First-principles data

r2SCAN+rVV10 run on Ge3STe5 (P3m1), on the lattice of Zr3STe5 finished: electronic DOS in a window of about ±0.2 eV centered on the Fermi energy = 0.562 states/eV per atom
DFT-r2SCAN run on TaTi2Mo3Al2 (C2) finished: electronic DOS in a window of about ±0.2 eV centered on the Fermi energy = 1.049 states/eV per atom
DFT-r2SCAN run on BePbSb2 (I-42d), +1% biaxial strain in the (100) plane finished: electronic DOS in a window of about ±0.2 eV centered on the Fermi energy = 0.099 states/eV per atom, strain energy per atom = 1.332 meV per atom, average in-plane stress (tensile positive) = 0.715 GPa
DFT-r2SCAN run on SrTiPt2Sn (I-4m2) finished: electronic DOS in a window of about ±0.2 eV centered on the Fermi energy = 0.696 states/eV per atom
vdW-DF-cx run on ordered CuIn0.5Ga0.5 (P4/mmm), on the lattice of Ir2InGa finished: electronic DOS in a window of about ±0.2 eV centered on the Fermi energy = 0.333 states/eV per atom, mean Fermi speed = 10.40 10⁵ m/s
vdW-DF2 run on PbSi3 (Fmm2), on the lattice of SnSi3 finished: electronic DOS in a window of about ±0.2 eV centered on the Fermi energy = 0.039 states/eV per atom
DFT-r2SCAN run on PtSe2Te2Zr (P3m1) finished: electronic DOS in a window of about ±0.2 eV centered on the Fermi energy = 0.161 states/eV per atom
DFT-PBEsol run on HfInTi2 (Pmmm) finished: electronic DOS in a window of about ±0.2 eV centered on the Fermi energy = 1.318 states/eV per atom, mean Fermi speed = 2.222 10⁵ m/s, Voigt–Reuss–Hill shear modulus = 45.10 GPa, polycrystalline Young's modulus (Hill) = 118.8 GPa, directionally averaged bare plasma frequency = 3.858 eV, orientationally averaged ρλ figure of merit = 10.39 10⁻¹⁶ Ω m²
r2SCAN-L run on C2MoN2Ti3 (Cmmm) finished: electronic DOS in a window of about ±0.2 eV centered on the Fermi energy = 0.360 states/eV per atom
N12-SX run on ordered Ti0.25Zr0.75 (Pm-3m) finished: electronic DOS in a window of about ±0.2 eV centered on the Fermi energy = 1.034 states/eV per atom, mean Fermi speed = 5.242 10⁵ m/s
DFT-HSE06 run on WRuSiGe3 (Amm2) finished: electronic DOS in a window of about ±0.2 eV centered on the Fermi energy = 0.496 states/eV per atom
DFT-r2SCAN run on Nb4Ta3Zr (P4/mmm) finished: electronic DOS in a window of about ±0.2 eV centered on the Fermi energy = 1.524 states/eV per atom
AM05 run on Zr2TaSiC4 (P3m1) finished: electronic DOS in a window of about ±0.2 eV centered on the Fermi energy = 0.397 states/eV per atom
DFT-r2SCAN run on K2AuBr2Cl2 (Cmmm), -0.5% biaxial strain in the (001) plane finished: electronic DOS in a window of about ±0.2 eV centered on the Fermi energy = 0.453 states/eV per atom, strain energy per atom = 0.122 meV per atom, average in-plane stress (tensile positive) = -0.173 GPa
MS1 run on Co2MoTi3 (Fmm2) finished: electronic DOS in a window of about ±0.2 eV centered on the Fermi energy = 1.233 states/eV per atom
DFT-PBEsol run on Ru2TaW3 (Cmmm) finished: electronic DOS in a window of about ±0.2 eV centered on the Fermi energy = 1.055 states/eV per atom, directionally averaged bare plasma frequency = 5.914 eV, orientationally averaged ρλ figure of merit = 6.918 10⁻¹⁶ Ω m²
r2SCAN+rVV10 run on VPd7 (I4/mmm), +2% uniaxial strain along [110], other dimensions held finished: electronic DOS in a window of about ±0.2 eV centered on the Fermi energy = 0.907 states/eV per atom
r2SCAN+rVV10 run on V2Te (P4/nmm) finished: electronic DOS in a window of about ±0.2 eV centered on the Fermi energy = 0.841 states/eV per atom
r2SCAN+D3(BJ)-ATM run on CuGe2PdSc (I-4m2), -3.6% biaxial strain in the (001) plane finished: electronic DOS in a window of about ±0.2 eV centered on the Fermi energy = 0.359 states/eV per atom, strain energy per atom = 23.32 meV per atom, average in-plane stress (tensile positive) = -6.596 GPa
WC run on PtNi2Co3 (P4/mmm) finished: electronic DOS in a window of about ±0.2 eV centered on the Fermi energy = 1.236 states/eV per atom, spin polarization near the Fermi level = -73.39 %, largest atomic spin magnetic moment = 1.742 Bohr magnetons
DFT-PBEsol run on TiS2 (titanium disulfide) (P42/mnm), at 2 GPa finished: electronic DOS in a window of about ±0.2 eV centered on the Fermi energy = 0.142 states/eV per atom
r2SCAN-L run on CHf2N3V2 (P4/mmm) finished: electronic DOS in a window of about ±0.2 eV centered on the Fermi energy = 0.419 states/eV per atom, spin polarization near the Fermi level = 37.55 %
WC run on B11 AgTi (remark: doubtful) finished: electronic DOS in a window of about ±0.2 eV centered on the Fermi energy = 0.590 states/eV per atom, mean Fermi speed = 2.399 10⁵ m/s
DFT-r2SCAN run on Pb5Sn3 (R3m) finished: electronic DOS in a window of about ±0.2 eV centered on the Fermi energy = 0.183 states/eV per atom